Computed values

Formula, Theory, Remark, Zr-C bond length in the transition state (breaking bond) [Å], Bader charge on the adsorbate in the transition state (net) [e], Zero-point energy correction to the forward activation energy [eV]
reaction Zr(CH₃)Cl₃* → ZrCl₃* + CH₃* on Al-terminated D0₂₃-ZrAl₃(110), rev-vdW-DF2, the saddle has no imaginary mode on a rigid slab, 4.02, -1.40, -0.04